* Si (Fd-3m), Pt on Si's site at the Frank partial of vacancy type, Burgers vector 1/3⟨111⟩, line along ⟨110⟩, fault plane (111), core structure: 5/7 ring, with every atom fourfold, one defect per 15.4 Å of line: HSE06 on r²SCAN geometries (remark: not checked against measurements) transition level above the bulk valence band (0/-1, in the bulk) 0.88 eV